Computed values

a mean-field microkinetic model on optB88-vdW//rev-vdW-DF2 (worse than guessing on published processes) predicts that thermal ALD of NiSi on Ni/Si-terminated NiSi(111) using NiCl2, SiCl4 and H2 in sequence (doses: 10 Pa for 2 s then 100 Pa for 10 s then 100 Pa for 10 s, with 5 s purges) (remark: this model missed its lab check; growth from the precursor alone may be false; self-limited growth, off the film's composition, with solid NiCl2 favoured; not yet steady) has a net Ni growth per cycle (100 °C) of 0.16 atoms/nm² and a net Si growth per cycle (100 °C) of 0.00 atoms/nm². a mean-field microkinetic model on r2SCAN+rVV10//rev-vdW-DF2 (worse than guessing on published processes) predicts that thermal ALD of NiSi2 on Si-terminated NiSi2(111) from NiCp(NO), then SiCl4, then H2 (doses: 10 Pa for 2 s then 100 Pa for 10 s then 100 Pa for 10 s, with 5 s purges) (remark: this model missed its lab check; growth from the precursor alone may be false; the model has no sink for the precursor's carbon, so any that stays limits growth; some by-products' volatility is assumed; saturation is unsure, as dense layers rebuild the surface; no growth of NiSi2, with solid Si3N4 favoured; that may be false, as this functional puts deposition too far uphill) has a net Ni growth per cycle (100 °C) of 0.00 atoms/nm² and a net Si growth per cycle (100 °C) of 0.00 atoms/nm². a mean-field microkinetic model on r2SCAN+rVV10//rev-vdW-DF2 (worse than guessing on published processes) predicts that thermal ALD of Ni2Si on Ni-terminated δ-Ni2Si(100) (axes b < a < c) from Ni(dmap)2, then Si2H6 (doses: 10 Pa for 2 s then 100 Pa for 10 s, with 5 s purges, dmap: 1-dimethylamino-2-propoxide) (remark: this model missed its lab check; growth from the precursor alone may be false; the model has no sink for the precursor's carbon, so any that stays limits growth; saturation is unsure, as dense layers rebuild the surface; no growth of Ni2Si, with solid C favoured; that may be false, as this functional puts deposition too far uphill) has a net Ni growth per cycle (400 °C) of 0.060 atoms/nm² and a net Si growth per cycle (400 °C) of 0.12 atoms/nm².